First-principles data

Within r²SCAN+D3(BJ), the (10-10) surface plane of Ti3Nb3GeSi2 (space group P-62m) (5.9 Å film) is found to have a work function of 3.98 eV. The (11-20) surface plane of CuGaSn (space group R-3m) (10.7 Å film) was studied in HISS, where its work function equals 4.46 eV. Mg substituting for Ti in TiAl2 (space group I41/amd) (5% Mg) was studied in MS1, where its density of states within about 0.4 eV of the Fermi level equals 0.417 states/eV per atom. Within PBEsol+DMFT, a neutral Mn-on-Mg antisite (next to 2 Ga and 10 Mg) in Mg14MnGa (space group P-6m2) (48-atom cell) is found to have a largest lasting moment of a d shell in the paramagnet of 3.443 μB and a largest instantaneous moment of a d shell of 3.552 μB. Within DFT (r2SCAN), the (11-20) surface plane of Al4N3P (space group P3m1) (8.2 Å film) is found to have a surface energy of 1.01 J/m². Within DFT (PBEsol), the (10-10) surface plane of Fe2Co3Ga (space group P-3m1) (10.3 Å film) is found to have a surface energy of 2.73 J/m². Within r²SCAN+D3(BJ), the (0001) surface plane of RhZn2Ga (space group P6_3/mmc) (15.8 Å film) is found to have a work function of 4.19 eV. The (10-11) surface plane of TiCo6Si6 (space group P6/mmm) (10.9 Å film) was studied in DFT (PBEsol), where its magnetic moment equals 0.00 μB per atom. The (110) surface plane of Sc2InAlN4 (space group P4/mmm) (11.1 Å film) was studied in HSE12, where its electron affinity equals 2.74 eV. The neutral nitrogen vacancy (V_N) (site 5 of 8) in Ga2AlB5N8 (space group Pm) (32-atom cell, from the pure elements) was studied in PET-OMat-S (machine-learned potential), where its formation energy equals 5.46 eV. Within DFT (r2SCAN), the (010) surface plane of FeNiB2 (space group P2_1/m) (7.5 Å film) (remark: doubtful) is found to have a work function of 5.14 eV. Within hybrid DFT (HSE06), a neutral O interstitial in V2IrC (space group P63/mmc) (32-atom cell) is found to have a density of states within about 0.4 eV of the Fermi level of 0.429 states/eV per atom. HfHgGa2 (space group C2/m) was studied in DFT (r2SCAN), where its density of states within about 0.4 eV of the Fermi level equals 0.313 states/eV per atom. Within PET-OMat-S+D3(BJ) (machine-learned potential), a neutral Sb-on-In antisite (site 1 of 3) in In3Ga4AlSb8 (space group Cm) (48-atom cell, from the pure elements) is found to have a formation energy of 1.31 eV. The neutral gold vacancy (V_Au) (13-fold site) in Au4CuGa2 (space group Pbam) (28-atom cell, from the pure elements) was studied in PET-OMAD-S (machine-learned potential), where its formation energy equals 0.54 eV. copper(II) metasilicate (space group Pmma) was studied in TASK (remark: not the ground state), where its largest spin moment on one atom equals 0.688 μB. Within hybrid DFT (HSE06), a lead dopant on an indium site (Pb_In) in MgPt2In (space group P4/mmm) (1 in 8) is found to have a substitution energy of 1.40 eV. Within r²SCAN+SOC, a neutral palladium-on-lanthanum antisite defect (Pd_La) in LaPdIn (space group P31m) (27-atom cell) is found to have a density of states within about 0.4 eV of the Fermi level of 0.623 states/eV per atom. The neutral magnesium vacancy (V_Mg) in CaMg2Rh (space group Cmcm) (32-atom cell, from the pure elements) was studied in DFT (PBEsol) (remark: doubtful), where its formation energy equals 1.79 eV. Within SevenNet-0 (machine-learned potential), a chlorine dopant on an oxygen site (Cl_O) (1-fold site) in SrCaS2O8 (space group P-3m1) (1 in 24) is found to have a substitution energy of 2.17 eV. Within SCAN+rVV10, the neutral yttrium vacancy (V_Y) (next to 5 Se and 1 Zn) in Y4ZnSe3 (space group I4/mmm) (32-atom cell) is found to have a density of states within about 0.4 eV of the Fermi level of 0.500 states/eV per atom. Within hybrid DFT (HSE06), a (100) film of YInGaN3 (about 11 Å thick (on the ordered crystal's own axes)) is found to have a theoretical band gap of 2.36 eV. TaWMo2 (space group P4/mmm) was studied in DFT (r2SCAN), where its lattice constant a equals 3.186 Å and its lattice constant c equals 6.382 Å. Within DFT (r2SCAN), the (001) surface of Au2Ag3 (space group Immm) (21.5 Å film) is found to have a surface energy of 1.02 J/m². In4AlP2Sb3 (space group C2) was studied in hybrid DFT (HSE06), where its theoretical band gap equals 0.90 eV. A ruthenium dopant on a vanadium site (Ru_V) (site 2 of 3) in BaV3O8 (space group P2_1/m) (1 in 12) was studied in HLE16, where its net spin moment of the cell equals 5.002 μB and its largest spin moment on one atom equals 1.395 μB. Within HSE03, the (100) surface plane of Mg2CdZn2Te5 (space group I-4m2) (8.9 Å film) is found to have a theoretical band gap of 2.48 eV. Within rVV10, the (110) surface plane of NbCr (space group Pm-3m) (8.7 Å film) is found to have a density of states within about 0.2 eV of the Fermi level of 1.208 states/eV per atom. Within vdW-DF3-opt1, Bi4SeS (space group P-3m1) is found to have a density of states within about 0.4 eV of the Fermi level of 0.500 states/eV per atom. Within DFT (r2SCAN), Ta7GeCo4 (space group Imma) (far pair) is found to have a shortest distance between the two Ge atoms of 4.523 Å. Within DFT (PBEsol), Mg2ZnHgSSe3 (space group Pm) (remark: doubtful) is found to have a static dielectric constant of 10.9. YNiCu (space group Pmma) was studied in WC (remark: doubtful: it includes the strain energy of another functional's geometry), where its formation energy equals -0.28 eV per atom.